MgZnS2 in R3m / PBEsol+D3(BJ) / mean atomic volume 21 Å³ per atom